| Compound | Symmetry | Theory | Crystal density [g cm⁻³] | Decomposition energy ΔEd (compound minus competing phases) [meV/atom] |
|---|---|---|---|---|
| Ba4FeNbO8 | P2_1/c | r²SCAN+U | 5.81 | -17 |